Calculated properties

LDA gives a neutral Pt-site vacancy (VPt) in MgPtPdAg intermetallic (space group No. 47) (calculated in a cell of 32 atoms) a density of states within about 0.4 eV of the Fermi level of 0.398 states/eV per atom.
r2SCAN+rVV10 predicts that neutral Ni on the Pd site (NiPd) (next to 2 Co, 4 Fe, 4 Ni and 2 Pd) in Fe3CoPd2Ni6 intermetallic (space group No. 6) (calculated in a cell of 24 atoms) has a density of states within about 0.4 eV of the Fermi level of 0.563 states/eV per atom, a spin polarisation near the Fermi level of -49.74 %, a net spin moment of the cell of 33.05 μB and a largest spin moment on one atom of 3.300 μB.
r²SCAN gives Se incorporated on the S sublattice (SeS) in B1 ScS (doped with 12.5% selenium) a density of states within about 0.4 eV of the Fermi level of 0.487 states/eV per atom.
r²SCAN predicts that Ti incorporated on the Co sublattice (TiCo) in Mn2CoGa intermetallic (space group No. 216) (doped with 25% titanium) (remark: doubtful) has a density of states within about 0.4 eV of the Fermi level of 0.638 states/eV per atom, a spin polarisation near the Fermi level of -32.96 %, a net spin moment of the cell of 28.44 μB and a largest spin moment on one atom of 3.622 μB.